Simulation summary

r²SCAN predicts that an O atom (bonded to 3 In and 1 Zn; 2.80 Å from the defect) at an O vacancy holding two H (charge +2; as one H on metal and a hydroxyl; the missing O was bonded to 3 In and 1 Ga; nearest metals In at 2.1 Å, In at 2.2 Å, Ga at 2.3 Å, In at 2.4 Å and Ga at 3.4 Å) in am-InGaZnO4 (remark: such values missed their lab check; a learned potential made the glass; the sign means little, as η is near 1) has a ¹⁷O C_Q of 1.04 MHz and an electric field gradient asymmetry parameter of 0.99. r²SCAN predicts that an O atom (bonded to 1 Ga and 3 Zn; 3.51 Å from the defect) at interstitial H (charge +1; as a hydroxyl; nearest metals Ga at 2.3 Å, Zn at 2.3 Å, Ga at 2.4 Å, Ga at 2.6 Å and Zn at 2.8 Å) in Ga-Zn-O in the amorphous phase (Ga:Zn at. ratio 1:1) (remark: such values missed their lab check; a learned potential made the glass) has a ¹⁷O C_Q of 2.96 MHz and an electric field gradient asymmetry parameter of 0.75. LAK on r2SCAN geometries predicts that an O atom (bonded to 2 In, 1 Ga and 1 Zn; 3.37 Å from the defect) at interstitial H (charge -1; as a hydroxyl; nearest metals Zn at 2.3 Å, Zn at 2.3 Å, Ga at 2.5 Å, Ga at 2.8 Å and In at 3.0 Å) in amorphous multicomponent oxide with In, Ga and Zn cations in a mole ratio of 1:1:2 (remark: such values missed their lab check; a learned potential made the glass; metals trap two of the electrons, and in HSE06 such forms are almost never as stable as charge +1) has a ¹⁷O C_Q of 2.21 MHz. LAK on r2SCAN geometries gives an O atom (bonded to 4 In; 2.90 Å from the defect) at interstitial H (charge +1; as a hydroxyl; nearest metals In at 2.5 Å, Ga at 2.6 Å, In at 2.7 Å, In at 2.7 Å and In at 2.8 Å) in amorphous multicomponent oxide with In, Ga and Zn cations in a mole ratio of 3:1:1 (remark: such values missed their lab check; a learned potential made the glass) a ¹⁷O C_Q of -2.87 MHz. LAK on r2SCAN geometries gives an O atom (neighbours Ga at 1.79 Å (which has 4 O), Ga at 1.80 Å (4 O); 2.17 Å from the defect) at an O vacancy holding one H (charge +1; as H on metal; the missing O was bonded to 2 In and 1 Ga; nearest metals In at 1.9 Å, In at 2.1 Å, Ga at 2.6 Å, Ga at 3.1 Å and Ga at 3.3 Å) in amorphous In-Ga oxide (In:Ga = 2:1) (remark: such values missed their lab check; a learned potential made the glass; the sign means little, as η is near 1) a ¹⁷O C_Q of -4.42 MHz and an electric field gradient asymmetry parameter of 0.99. r²SCAN gives an O atom (bonded to 2 In and 1 Ga; 3.38 Å from the defect) at interstitial H (charge -1; as a hydroxyl; nearest metals Ga at 2.4 Å, In at 2.7 Å, In at 2.8 Å, Ga at 3.1 Å and Zn at 3.4 Å) in amorphous multicomponent oxide with In, Ga and Zn cations in a mole ratio of 1:3:2 (remark: such values missed their lab check; a learned potential made the glass; metals trap two of the electrons, and in HSE06 such forms are almost never as stable as charge +1) a ¹⁷O C_Q of 4.33 MHz and an electric field gradient asymmetry parameter of 0.80. LAK on r2SCAN geometries gives an O atom (bonded to 2 Ga and 2 Zn at 1.84 to 2.24 Å) in amorphous multicomponent oxide with In, Ga and Zn cations in a mole ratio of 1:1:4 (defect-free, quenched sample 1) (remark: such values missed their lab check; a learned potential made the glass) a ¹⁷O C_Q of 3.35 MHz. r2SCAN with semicore states gives an O atom (bonded to 2 In and 1 Ga at 1.84 to 2.28 Å) in amorphous multicomponent oxide with In, Ga and Zn cations in a mole ratio of 3:2:1 (defect-free, quenched sample 1) (remark: such values missed their lab check; a learned potential made the glass) a ¹⁷O C_Q of 5.21 MHz. LAK on r2SCAN geometries predicts that an O atom (bonded to 4 In; 3.20 Å from the defect) at an O vacancy (charge +2; the missing O was bonded to 4 In; nearest metals In at 2.2 Å, In at 2.5 Å, In at 2.9 Å, In at 3.0 Å and In at 3.6 Å) in am-In2O3 (remark: such values missed their lab check; a learned potential made the glass) has a ¹⁷O C_Q of 2.78 MHz. LAK on r2SCAN geometries predicts that an O atom (bonded to 1 In and 2 Ga at 1.85 to 2.10 Å) in amorphous In-Ga-Zn oxide (In:Ga:Zn = 1:2:1) (defect-free, quenched sample 4) (remark: such values missed their lab check; a learned potential made the glass) has a ¹⁷O C_Q of 5.05 MHz. r²SCAN predicts that an O atom (bonded to 2 In and 1 Ga; 3.52 Å from the defect) at interstitial H (charge +1; as a hydroxyl; nearest metals Ga at 2.5 Å, In at 2.7 Å, In at 3.0 Å, In at 3.3 Å and Zn at 3.5 Å) in amorphous multicomponent oxide with In, Ga and Zn cations in a mole ratio of 2:1:1 (remark: such values missed their lab check; a learned potential made the glass) has a ¹⁷O C_Q of 4.41 MHz and an electric field gradient asymmetry parameter of 0.59.